When antisite tungsten on the silicon sublattice in W5Si3 (pentatungsten trisilicide) (space group I4/mcm, #140) (site symmetry 422, multiplicity 4) is calculated with r2SCAN + dilute-defect thermodynamics with r2SCAN vibrations (remark: not checked against measurements), the log10 of the equilibrium concentration per lattice site at 400 °C (stoichiometric crystal) is -13.2, the log10 of the equilibrium concentration per lattice site at 400 °C (0.2 at.% excess Si) is -19.4 and the log10 of the equilibrium concentration per lattice site at 400 °C (0.2 at.% excess W) is -10.9. When Al vacancy in PtAl2 (space group Fm-3m) is calculated with RPBE + dilute-defect thermodynamics with r2SCAN vibrations (remark: the same calculation in r2SCAN missed its lab check on diffusion in compounds), the log10 of the equilibrium concentration per lattice site at 400 °C (stoichiometric crystal) is -13.1, the log10 of the equilibrium concentration per lattice site at 400 °C (0.2 at.% excess Al) is -15.3 and the log10 of the equilibrium concentration per lattice site at 400 °C (0.2 at.% excess Pt) is -11.7.